DD-PBE0 on HSE06 geometries run on ferroelectric orthorhombic HfO₂, Al replacing Hf, charge +1, spin 1, about C1 symmetry, nucleus: O with 1 Al at 1.94 Å and 3 Hf at 2.14 to 2.39 Å, 2.68 Å from the atom with the most spin (remark: a lower, rearranged state exists; the electron may be partly the host's own) finished: isotropic ¹⁷O hyperfine coupling a = -2.12 MHz, axial ¹⁷O hyperfine coupling b (A∥ = a + 2b) = -3.60 MHz, net spin on the atom (in its Voronoi cell) = 0.041 electrons
DD-PBE0 on HSE06 geometries run on hexagonal La2O3 (space group P-3m1), vacancy of O next to interstitial H, charge -2, spin 3/2, on the O site with 4 La at a mean 2.39 Å, about C3v symmetry, nucleus: O with 4 La at 2.31 to 2.46 Å, 2.41 Å from the atom with the most spin, mean of 3 alike (remark: the ground state is unsure) finished: isotropic ¹⁷O hyperfine coupling a = -1.08 MHz, axial ¹⁷O hyperfine coupling b (A∥ = a + 2b) = 1.20 MHz, net spin on the atom (in its Voronoi cell) = 0.141 electrons
hybrid DFT (HSE06) run on 4H-SiC (space group P6₃mc), O replacing C next to a C vacancy, 4H polytype, charge +1, spin 1/2, on the hexagonal site of C and the quasi-cubic site of C, about Cs symmetry, nucleus: O with 3 Si at 1.84 to 1.85 Å, part of the defect, 3.71 Å from the atom with the most spin finished: isotropic ¹⁷O hyperfine coupling a = 4.20 MHz, axial ¹⁷O hyperfine coupling b (A∥ = a + 2b) = 0.30 MHz, quadrupole coupling eQVzz/h of ¹⁷O = 6.37 MHz, field-gradient asymmetry η = 0.01, net spin on the atom (in its Voronoi cell) = -0.004 electrons, net p spin on the atom (in its PAW sphere) = -0.002 electrons
PBEsol on HSE06 geometries run on alpha-Al₂O₃, Mg replacing Al next to interstitial H, charge +1, spin 1/2, about C1 symmetry, nucleus: O with 3 Al at 1.80 to 1.84 Å, 2.67 Å from the atom with the most spin (remark: this charge is never the stable one) finished: isotropic ¹⁷O hyperfine coupling a = -5.99 MHz, axial ¹⁷O hyperfine coupling b (A∥ = a + 2b) = -11.8 MHz, quadrupole coupling eQVzz/h of ¹⁷O = 3.20 MHz, net spin on the atom (in its Voronoi cell) = 0.075 electrons